Computed values

In the lab, CdSe (F-43m) shows a band gap of 1.7 eV (zincblende, 300 K). According to GW (G0W0 from PBE), zinc blende CdSe (space group F-43m) has a calculated electronic band gap of 1.26 eV. According to DFT-PBEsol, the Co-Pd-Ni-Al compound CoPd2NiAl4 (space group I4mm) has a calculated electronic band gap of 0.00 eV. According to DFT-PBEsol, ScGa2In3N6 (scandium gallium indium nitride) (space group C2/m) (uniaxial strain ∥ [001]: +2%) has an average volume per atom of 11.4 Å³/atom. According to SevenNet-l3i5 (machine-learned potential), the Zr-Mo-Co compound ZrMoCo6 (space group Pmm2) has a softest optical mode frequency at q = 0 (negative if unstable) of 60.52 cm-1. At the DFT (LDA) level, the Pt-Tl-Zn compound Pt2TlZn (space group P4/mmm) shows a density of states within about 0.2 eV of the Fermi energy of 0.452 states/eV per atom and a Fermi velocity averaged over the Fermi surface of 5.288 10⁵ m/s. At the r2SCAN+rVV10 level, a sheet of GeS (on the lattice of GeSe) (remark: doubtful) shows an effective mass of electrons of 0.25 m₀. According to DFT-PBEsol, a two-dimensional (2D) nanosheet of AlOCl has a valence band maximum below the vacuum level of 7.86 eV. According to DFT-PBEsol, La2ZnSnO6 (lanthanum zinc tin oxide) (space group R-3) has a calculated density of 7.169 g/cm3, an average nearest-neighbour interatomic distance of 2.120 angstrom, a cell parameter a of 5.737 angstrom, a unit cell dimension c of 13.60 angstrom and a mean bond length between the Sn site and its 6 nearest neighbours of 2.058 angstrom. According to PBE+D3(BJ), AgSbF2Br2 (space group P4mm) has a calculated density of 5.599 g/cm3, an average nearest-neighbour interatomic distance of 2.482 angstrom, a cell parameter a of 3.873 angstrom, a unit cell dimension c of 8.451 angstrom and a mean bond length between the Ag site and its 5 nearest neighbours of 2.775 angstrom. According to PBE+D4, HgCdAsCl (space group P3m1) (at 0.5 GPa) has a density of states within about 0.2 eV of the Fermi energy of 0.161 states/eV per atom. According to LDA (VWN), TiPdSi2 (titanium palladium silicide) (space group Pmc21) (+0.5% (100) biaxial strain) has a density of states within about 0.2 eV of the Fermi energy of 0.435 states/eV per atom. According to PBE+U, Ag2CoMnF7 (silver cobalt manganese fluoride) (space group Imma) has a magnetization M of 0.64 μB per atom. According to DFT-PBE, BaAl2HfO6 (barium aluminum hafnium oxide) (space group Imm2) has a heat of formation of -2.91 eV per atom. According to PW91, Nb3Sn (space group Pm-3m) (-1% biaxial strain in the (111) plane) (remark: doubtful) has a Fermi velocity averaged over the Fermi surface of 2.978 10⁵ m/s. As measured, SnAuMg (F-43m) has a = 6.41 Å (filled zinc blende type). At the DFT-PBE level, half-Heusler SnAuMg shows a calculated density of 8.191 g/cm3, an average nearest-neighbour interatomic distance of 2.818 angstrom, a cell parameter a of 6.509 angstrom and a mean bond length between the Au site and its 8 nearest neighbours of 2.818 angstrom. According to DFT (LDA), NbSiC2 (space group P3m1) (+2.4% (11-20) biaxial strain) has a density of states within about 0.2 eV of the Fermi energy of 0.284 states/eV per atom.